Calculated properties

| Formula | Case | Functional | Remark | Result |
|---|---|---|---|---|
| a free-standing (001) film of 6 cation layers cut from tetragonal (P42/nmc) Hf0.5Zr0.5O2 | indexed on a 3.6 × 3.6 × 5.2 Å cell, Hf and Zr in alternate planes, bare | r²SCAN+rVV10 | not checked against measurements; it may have no barrier to the lower form; only metastable | surface energy (mean of both faces) 1.70 J/m2; energy relative to the bulk monoclinic (P21/c) phase 548.5 meV per cation; energy above the lowest structure found for this film 34 meV per cation; magnitude of the difference between its faces' vacuum levels 0.00 eV |
| free-standing HfO₂ slab (parent phase: tetragonal P42/nmc, orientation: (001), cation layers: 8) | indexing cell: 3.6 × 3.6 × 5.2 Å, surface substitution: O → 2 F, count on each face: 2 per 25 Å² cell | r²SCAN on r²SCAN+rVV10 geometries | not checked against measurements; it may have no barrier to the lower form; only metastable | surface energy (mean of both faces, relative to the crystal and free HF and H2O at 0 K) -0.97 J/m2; energy relative to the bulk monoclinic (P21/c) phase and free HF and H2O at 0 K -44.6 meV per cation; energy change from the bare film (per O replaced by 2 F, taking up HF and giving off H2O, negative if favorable) -1.948 eV |